* Zn5MgTe6 (R3): hybrid DFT (HSE06) calculated energy gap 2.30 eV
* CuGeO2 (P4/nmm): DFT (LDA) calculated energy gap 0.00 eV
* Zn3Cd3S5Te (P3m1): DFT-PBEsol calculated energy gap 0.00 eV
* ordered W0.75Mo0.25S1.75Te0.25, two-dimensional (2D) nanosheet, -2.4% biaxial strain in its plane: HSE06@PBE calculated energy gap 2.26 eV